triclinic Zn2BaB2O6 in P-1 | HSE | theoretical largest gap near EF: 4.919 eV | theoretical E_LUMO − E_HOMO: 4.919 eV